[DFT-r2SCAN] C (carbon) (space group Fd-3m), sheared along [100] on (001), cell otherwise free to relax (remark: past the first instability in r2SCAN): strain energy at 31.5% shear strain = 869.3 meV atom⁻¹, strain energy at 35% shear strain = 1025.6 meV atom⁻¹, strain energy at 38.5% shear strain = 1180.4 meV atom⁻¹, strain energy at 42% shear strain = 1312.9 meV atom⁻¹
[DFT-r2SCAN] Mo (molybdenum) (space group Im-3m), uniaxial strain ⊥ (100), zero transverse strain: E_strain at tensile strain ε = 1.2% = 3.3 meV atom⁻¹, E_strain at tensile strain ε = 3% = 20.1 meV atom⁻¹, E_strain at tensile strain ε = 6% = 75.7 meV atom⁻¹, E_strain at tensile strain ε = 9% = 160.1 meV atom⁻¹
[DFT-r2SCAN] Ga2O3 (gallium(III) oxide) (space group C2/m), β-Ga2O3-type structure, b < c < a, β = 104°, equibiaxial tensile strain in the (001) plane, relaxed along the plane normal: E_strain at 0.8% biaxial strain = 1.4 meV atom⁻¹, E_strain at 2% biaxial strain = 9.0 meV atom⁻¹, E_strain at 4% biaxial strain = 36.4 meV atom⁻¹
[DFT-r2SCAN] Rh (rhodium metal) (space group Fm-3m), sheared along [100] on (001), cell otherwise free to relax: strain energy at 1.4% shear strain = 1.6 meV atom⁻¹, strain energy at 3.5% shear strain = 10.3 meV atom⁻¹, strain energy at 7% shear strain = 40.0 meV atom⁻¹, strain energy at 10.5% shear strain = 84.7 meV atom⁻¹, strain energy at 12.2% shear strain = 110.2 meV atom⁻¹, strain energy at 14% shear strain = 136.4 meV atom⁻¹
[DFT-r2SCAN] AlN (aluminum nitride) (space group P63mc), ordered substitutional alloy with Y occupying 1/6 of the Al sites, B4 parent lattice, cell formula Al5YN6, cell symmetry P31m, total charge 0, tensile axis [0001], uniaxial stress conditions: E_strain at tensile strain ε = 14.3% = 189.6 meV atom⁻¹, E_strain at tensile strain ε = 15% = 204.4 meV atom⁻¹, E_strain at tensile strain ε = 15.6% = 218.1 meV atom⁻¹, E_strain at tensile strain ε = 16.2% = 231.3 meV atom⁻¹
[DFT-r2SCAN] Ag (silver) (space group Fm-3m), [110] tensile deformation with full transverse and shear relaxation: E_strain at tensile strain ε = 1% = 0.4 meV atom⁻¹, E_strain at tensile strain ε = 2.5% = 2.2 meV atom⁻¹, E_strain at tensile strain ε = 5% = 7.6 meV atom⁻¹, E_strain at tensile strain ε = 6.2% = 10.9 meV atom⁻¹, E_strain at tensile strain ε = 6.9% = 12.6 meV atom⁻¹, E_strain at tensile strain ε = 7.5% = 14.3 meV atom⁻¹
[DFT-r2SCAN] Si (silicon) (space group Fd-3m), ordered substitutional alloy with Ge occupying 1/2 of the Si sites, neutral SiGe supercell, space group F-43m, (111)[11-2] shear, all other stress components relaxed: strain energy at 21% shear strain = 127.0 meV atom⁻¹, strain energy at 24.5% shear strain = 163.0 meV atom⁻¹, strain energy at 28% shear strain = 199.9 meV atom⁻¹, strain energy at 31.5% shear strain = 238.6 meV atom⁻¹, strain energy at 35% shear strain = 277.8 meV atom⁻¹, strain energy at 38.5% shear strain = 314.7 meV atom⁻¹
[DFT-r2SCAN] InP (space group F-43m), in tension along [111], other stresses relaxed: E_strain at tensile strain ε = 1% = 0.9 meV atom⁻¹, E_strain at tensile strain ε = 2.5% = 5.6 meV atom⁻¹, E_strain at tensile strain ε = 5% = 22.0 meV atom⁻¹, E_strain at tensile strain ε = 7.5% = 48.3 meV atom⁻¹, E_strain at tensile strain ε = 10% = 83.3 meV atom⁻¹, E_strain at tensile strain ε = 12.5% = 125.3 meV atom⁻¹
[DFT-r2SCAN] CoSi2 (cobalt disilicide) (space group Fm-3m), cubic fluorite, shear plane (111), shear direction [-1-12], all other σij = 0: strain energy at 1.4% shear strain = 0.5 meV atom⁻¹, strain energy at 3.5% shear strain = 2.8 meV atom⁻¹, strain energy at 7% shear strain = 10.7 meV atom⁻¹, strain energy at 10.5% shear strain = 22.8 meV atom⁻¹
[DFT-r2SCAN] HfO2 (hafnia) (space group P21/c), laterally constrained uniaxial deformation normal to (001), baddeleyite structure, a < b < c, monoclinic angle β = 100°: E_strain at tensile strain ε = 1.2% = 1.4 meV atom⁻¹, E_strain at tensile strain ε = 3% = 9.5 meV atom⁻¹, E_strain at tensile strain ε = 4.5% = 21.5 meV atom⁻¹, E_strain at tensile strain ε = 6% = 37.5 meV atom⁻¹, E_strain at tensile strain ε = 6.8% = 46.6 meV atom⁻¹, E_strain at tensile strain ε = 7.5% = 55.9 meV atom⁻¹
[DFT-r2SCAN] GaAs (gallium arsenide) (space group F-43m), ordered substitutional alloy with P occupying 1/4 of the As sites, neutral Ga4As3P supercell, space group P-43m, (111)[11-2] shear, all other stress components relaxed: strain energy at 42% shear strain = 297.2 meV atom⁻¹, strain energy at 45.5% shear strain = 329.9 meV atom⁻¹, strain energy at 49% shear strain = 361.7 meV atom⁻¹
[DFT-r2SCAN] Si3N4 (silicon nitride) (space group P63/m), isostructural with β-Si3N4, [2-1-10] tensile strain under uniaxial stress conditions: E_strain at tensile strain ε = 1% = 1.1 meV atom⁻¹, E_strain at tensile strain ε = 2.5% = 6.9 meV atom⁻¹, E_strain at tensile strain ε = 5% = 27.7 meV atom⁻¹, E_strain at tensile strain ε = 7.5% = 62.0 meV atom⁻¹, E_strain at tensile strain ε = 10% = 108.9 meV atom⁻¹, E_strain at tensile strain ε = 12.5% = 167.6 meV atom⁻¹
[DFT-r2SCAN] GaN (space group P63mc), wurtzite structure, in tension along [10-10], other stresses relaxed: E_strain at tensile strain ε = 15% = 211.5 meV atom⁻¹, E_strain at tensile strain ε = 17.5% = 276.3 meV atom⁻¹, E_strain at tensile strain ε = 20% = 342.5 meV atom⁻¹, E_strain at tensile strain ε = 22.5% = 401.2 meV atom⁻¹
[DFT-r2SCAN] WSi2 (space group I4/mmm), C11b structure, in compression along [110], other stresses relaxed (remark: past the first instability in r2SCAN): elastic strain energy per atom under a compressive strain of 16% = 687.0 meV atom⁻¹, elastic strain energy per atom under a compressive strain of 17.4% = 817.5 meV atom⁻¹, elastic strain energy per atom under a compressive strain of 18% = 873.7 meV atom⁻¹, elastic strain energy per atom under a compressive strain of 19% = 969.1 meV atom⁻¹, elastic strain energy per atom under a compressive strain of 20% = 1060.3 meV atom⁻¹
[DFT-r2SCAN] LiTaO3 (space group R3c), LiNbO3-type structure, in shear on (0001) along [2-1-10], other stresses relaxed: strain energy at 15.8% shear strain = 63.6 meV atom⁻¹, strain energy at 17.5% shear strain = 73.3 meV atom⁻¹
[DFT-r2SCAN] MgO (magnesium oxide) (space group Fm-3m), [111] tensile deformation with full transverse and shear relaxation (remark: past the first instability in r2SCAN): E_strain at tensile strain ε = 17.5% = 289.7 meV atom⁻¹, E_strain at tensile strain ε = 20% = 370.8 meV atom⁻¹, E_strain at tensile strain ε = 22.5% = 459.3 meV atom⁻¹, E_strain at tensile strain ε = 25% = 554.4 meV atom⁻¹, E_strain at tensile strain ε = 27.5% = 655.4 meV atom⁻¹, E_strain at tensile strain ε = 30% = 761.4 meV atom⁻¹